Computed values

[r2SCAN] HfIr3Co2RhAs4 (Amm2) (remark: doubtful: it includes the strain energy of another functional's geometry): enthalpy of mixing ΔH_mix from the Amm2 end members HfIr₃Rh₃As₄ and HfIr₃Co₃As₄ = 15.89 meV per atom